Computed values

[B2GP-PLYP-D3(BJ)//ωB97X-D3(BJ)] gas-phase dissociative electron attachment e⁻ + TiCp2 → TiCp + Cp⁻ (remark: not checked against measurements; a ground state's spin is unsure): thermochemical threshold energy at 0 K = 3.06 eV
[HSE06 on r2SCAN+rVV10 geometries] scandium and tantalum co-doped HfO2, monoclinic P21/c polymorph, 3.12% and 3.12% of cation sites respectively, σ = 0, single SQS configuration, Hf30ScTaO64 (remark: not checked against measurements): highest filled level relative to the polar Pca21 phase's (aligned at the anions) = 0.04 eV, lowest empty level relative to the polar Pca21 phase's (aligned at the anions) = -0.07 eV
[r2SCAN+rVV10] bare molybdenum(110), reaction MoOCl4 → MoOCl3* + Cl* at a full inhibitor layer of acetic acid (bound by AcOH → C2H3O* + O* + ½ H2; 3.9 per nm²), slab cell with a surface area of 1.54 nm² (remark: not checked against measurements; other bonds change too): reaction energy (from the separated reactants to the adsorbed products) = -3.49 eV
[transition-state theory on r2SCAN+rVV10] amorphous SiO2 with 4.1 OH per nm², etch step (*O)3SiF + H2S(g) → (*O)2SiF(SH) + *OH (H2S breaking the Si-O back bond), at the Si that starts bonded to F at 1.58, O at 1.60, O at 1.61 and O at 1.63 Å, whose 1.63 Å bond breaks, 1.45 nm² cell (remark: this method missed its lab check on barriers; one patch of a glass that a learned potential made; one site of one small amorphous model; the reference surface relaxed to a lower form; the surface is metastable, as it has a lower form): log10 of the rate of crossing the barrier in s⁻¹ (from the gas at 1 Torr, per free site, 25 °C) = -23.2, log10 of the rate of crossing the barrier in s⁻¹ (from the gas at 1 Torr, per free site, 250 °C) = -12.5, log10 of the rate of crossing the barrier in s⁻¹ (from the gas at 1 Torr, per free site, 600 °C) = -6.6, log10 of the rate constant of crossing the barrier in s⁻¹ (from the adsorbed state, 25 °C) = -19.5, log10 of the rate constant of crossing the barrier in s⁻¹ (from the adsorbed state, 250 °C) = -6.2, log10 of the rate constant of crossing the barrier in s⁻¹ (from the adsorbed state, 600 °C) = 0.9
[ωB97X-D3(BJ)] gas-phase complex formed by MoOF4 and Si(OH)(CH3)(OSiH3)2 before they react to give MoO(OSi(CH3)(OSiH3)2)F3 with loss of HF, singlet; second reactant: a molecular model of a silanol beside a methyl; surface modeled: a low-k organosilicate: H-F distance (bond that the reaction forms) = 2.58 Å, H-F Mayer bond order (bond that the reaction forms) = 0.00
[r2SCAN+rVV10] B3 (zinc blende) Al0.67Sc0.33N substitutionally doped with 8.33 cation% Be and 8.33 anion% O, σ = 0, single SQS configuration, Al28Sc16Be4N44O4 (remark: the same calculation in HSE06 missed its lab check): calculated band gap (counting any defect levels) = 3.1 eV
[harmonic transition-state theory on optB88-vdW//rev-vdW-DF2] cyclo[C(CHCH3)CHCHCHCH]* → cyclo[C(CHCH2)CHCHCHCH]* + H* on Ir(211) (remark: the same calculation in rev-vdW-DF2 missed its lab check on barriers): log10 of the forward rate constant in s⁻¹ (200 °C) = 8.0, log10 of the forward rate constant in s⁻¹ (300 °C) = 8.7, log10 of the forward rate constant in s⁻¹ (400 °C) = 9.3, log10 of the backward rate constant in s⁻¹ (300 °C, per site at unit coverages) = 4.1, log10 of the reaction probability per collision from the gas (300 °C) = 0.0
[r2SCAN+rVV10] unsupported w-AlN(10-10) film (P6_3mc, 6 cation layers), 2 adsorbed HCl per face in a 2×1 cell (31 Å²) (remark: not checked against measurements): mean bond length of Cl bound to 1 cation (at the surface) = 2.11 Å, mean Bader charge of Cl bound to 1 cation (at the surface) = -0.80 e, mean bond length of N bound to 4 cations (at the surface) = 1.89 Å, mean Bader charge of N bound to 4 cations (at the surface) = -2.41 e, mean bond length of NH bound to 3 cations (at the surface) = 1.88 Å, mean Bader charge of NH bound to 3 cations (at the surface) = -1.62 e
[r2SCAN] Si in #227, ordered alloy formed by replacing 1 out of every 16 Si atoms with Mg, Si15Mg (F-43m), uncharged cell, pure shear stress on (111) along [11-2], other stresses zero: strain normal to the plane (at 1.4% shear strain) = 0.0 %, strain normal to the plane (at 3.5% shear strain) = 0.0 %, strain normal to the plane (at 7% shear strain) = -0.1 %, strain normal to the plane (at 10.5% shear strain) = -0.1 %, strain normal to the plane (at 14% shear strain) = -0.1 %, strain normal to the plane (at 17.5% shear strain) = -0.1 %
[r2SCAN+rVV10] tetragonal P42/nmc ZrO2 with Si substituting 6.25% of the cations, film constrained in plane to the (001) net of the polar phase, biaxially strained by -3%, own lowest-energy orientation, alloy modeled by one Zr30Si2O64 SQS (remark: the tetragonal cell is distorted, and is tetragonal only on average): mean Bader charge of Si = 3.32 e, mean Bader charge of Zr = 2.69 e, mean Bader charge of O = -1.36 e
[PBEsol ΔSCF on r2SCAN+rVV10 geometries] clean (110) surface of tungsten, Ti atom (in C8H23N4Ti; bonded to H and 4 N) of reacted Ti(NMe2)4 (split into C8H23N4Ti (on W) and H (on W)), coverage 0.88 × 10¹⁴ cm⁻² (remark: not checked against measurements; other products may be lower; less sure for a transition metal in a compound): core-level Ti 2p3/2 binding-energy shift (relative to Ti bonded to 4 N in gaseous Ti(NMe2)4, after adding the adsorbate-free surface's work function) = -0.56 eV
[r2SCAN+rVV10 on rescaled rev-vdW-DF2 geometries] a layer of atomic F on the Si-terminated IrSi(011) surface, axes b < a < c, 10.2 F atoms/nm² (remark: the same calculation in rev-vdW-DF2 missed its lab check on pure metals; metastable, as a structure with another adatom moved lies lower): mean adsorption energy per F atom (F taken from gaseous HF minus ½ H2, negative if exothermic) = -1.05 eV
[r2SCAN with spin–orbit coupling] tetragonal intermetallic PtPb2 in #140, r2SCAN-relaxed structure: mean Fermi velocity = 6.38 ×10⁵ m/s
[r2SCAN] amorphous In-Ga-Zn oxide (In:Ga:Zn = 1:3:6), Zn atom (bonded to 4 O at 1.90 to 2.17 Å), defect-free, quenched sample 1 (remark: such values missed their lab check; a learned potential made the glass): quadrupole coupling C_Q of ⁶⁷Zn = 27.6 MHz, field-gradient asymmetry η = 0.58
[harmonic transition-state theory on r2SCAN+rVV10//rev-vdW-DF2] reaction RhCp(CO)2* → RhCp(CO)* + CO* on Rh(111) precovered with 12.7 H per nm², lateral cell area: 1.57 nm² (remark: the same calculation in rev-vdW-DF2 missed its lab check on clean surfaces' barriers; the slab's lower magnetic state isn't used; may be too fast, as any rise to the separated fragments isn't counted): log10 of the forward rate constant in s⁻¹ (200 °C) = 12.0, log10 of the forward rate constant in s⁻¹ (300 °C) = 12.2, log10 of the forward rate constant in s⁻¹ (400 °C) = 12.3, log10 of the reaction probability per collision from the gas (300 °C, if the layer doesn't block it) = 0.0
[r2SCAN+rVV10] La-substituted polar orthorhombic HfO2 with La on 6.25% of cation sites and 1.56% of the O sites vacant to compensate it, ε_biax = +1%, (001) film, one Hf30La2O63 SQS, monodomain, axes: 1 long, 3 along P (P = 0 in fluorite) (remark: not checked against measurements): elastic constant C11 = 315 GPa, elastic constant C22 = 366 GPa, elastic constant C33 = 361 GPa, elastic constant C23 = 117 GPa, elastic constant C13 = 93 GPa, elastic constant C12 = 113 GPa
[r2SCAN] Tm-doped m-HfO2 (P21/c), 12.5 cat% Tm, with 3.12% compensating O vacancies, σ = 0, single SQS configuration, Hf28Tm4O62 (remark: not checked against measurements): shortest edge of the pseudocubic cell = 5.157 Å, middle edge of the pseudocubic cell = 5.197 Å, longest edge of the pseudocubic cell = 5.318 Å
[HSE06 (relaxed in HSE06)] interstitial hydrogen in low-density amorphous InGaZnO4 (5.24 g/cm³), Δμ = 0 relative to ½H2, EF = CBM, sample 5 with 168 atoms (remark: a learned potential made the glass; the activation energy is too high, to judge by measurements): lowest formation energy plus long-range migration barrier (charge +1) = 0.43 eV
[HSE06 on r2SCAN+rVV10 geometries] a free-standing (11-20) film of 3 cation layers cut from α (corundum, R-3c) Ga2O3, indexed on a 5.0 × 5.0 × 13.4 Å cell, bare (remark: not checked against measurements; it may have no barrier to the lower form; only metastable): surface energy (mean of both faces) = 1.5 J/m², energy relative to the bulk β (C2/m) phase = 675.7 meV per cation, magnitude of the difference between its faces' vacuum levels = 0.00 eV
[transition-state theory on r2SCAN+rVV10] Si0.5Ge0.5(100)-(2×1), with one Cl on each dimer atom, etch step Cl2(g) → Cl (near the surface, with no covalent bond to it) + Cl (on a further Si), with none of the surface's bonds parted (the first reaction of Cl2 near the Si-Si back bond of (*Si)SiCl3; once the site has reacted with 2 Cl2), A = 1.22 nm² per surface cell (remark: this method missed its lab check on barriers; a higher saddle may lie on the way; a lower path may exist; another bond may react more easily; includes the strain of a crowded layer; one random arrangement of the alloy): log10 of the rate of crossing the barrier in s⁻¹ (from the gas at 1 Torr, per free site, 25 °C) = -12.6, log10 of the rate of crossing the barrier in s⁻¹ (from the gas at 1 Torr, per free site, 250 °C) = -6.2, log10 of the rate of crossing the barrier in s⁻¹ (from the gas at 1 Torr, per free site, 600 °C) = -2.7, log10 of the rate constant of crossing the barrier in s⁻¹ (from the adsorbed state, 25 °C) = -6.2, log10 of the rate constant of crossing the barrier in s⁻¹ (from the adsorbed state, 250 °C) = 1.3
[HSE06] orthorhombic HfO2 (hafnium oxide) in #29, Se substituting for O, lattice site of multiplicity 4 and Wyckoff letter a, bonded to 3 Hf and 1 O, bond lengths averaging 2.21 Å (remark: this charge state isn't settled): distance from the Se atom to its nearest neighbour, O (charge +4) = 1.77 Å, displacement of the Se atom from the lattice site (charge +4) = 1.29 Å, distance from the Se atom to its nearest neighbour, O (charge +2) = 1.86 Å, displacement of the Se atom from the lattice site (charge +2) = 0.17 Å, distance from the Se atom to its nearest neighbour, Hf (charge 0) = 2.39 Å, displacement of the Se atom from the lattice site (charge 0) = 0.46 Å
[rev-vdW-DF2] a parallel bilayer of HfSe2 on GaSe in AbbA BcA stacking, sites lettered from the bottom, anions in capitals, strained to a common lattice (remark: not checked against measurements): electrostatic potential step (vacuum above minus below) = -58.1 mV, interlayer shear mode of rigid layers = 13.7 cm-1, interlayer breathing mode of rigid layers = 27.1 cm-1
[PBEsol + non-self-consistent spin-orbit coupling on rescaled r2SCAN geometries] cubic RuSi (ruthenium silicide) in #221 (remark: not checked against measurements): bulk ballistic conductance per area at 300 K (along [100]) = 0.439 ×10¹⁵ S/m²
[HISS] V_O in a-Ga-Zn-O (Ga:Zn = 1:5), Fermi energy at EC, chemical potential set by ½O2 (remark: a learned potential made the glass; not checked against measurements): standard deviation over samples of the formation energy at the most stable site (charge +2) = 0.35 eV, standard deviation over samples of the formation energy at the most stable site (charge 0) = 0.24 eV